When P substituting for O in Ra2LuMoO6 in I4/mmm (1 in 18) is calculated with r²SCAN, the lattice constant a is 5.962 Å, the unit-cell edge length c is 8.712 Å, the average nearest-neighbor distance at the 2-coordinate dopant site is 2.393 Å and the volume change per atom is 4.280 %.

We ran r²SCAN on Au substituting for Sn in Ruddlesden-Popper Ba2SnO4 in I4/mmm (1 in 5) and found that its net spin magnetisation per cell is 1 Bohr magnetons and its maximum spin magnetic moment on a single atom is 0.402 Bohr magnetons.

When ordered AlP0.25As0.75 in P3m1 is calculated with r²SCAN, the average electron effective mass is 0.35 m_0.

We ran r²SCAN on a S atom occupying a P lattice site (S_{P}) in ordered MgSnP0.5As1.5 in C2 (substituted fraction x = 1/4) and found that its substitution energy is -0.23 eV.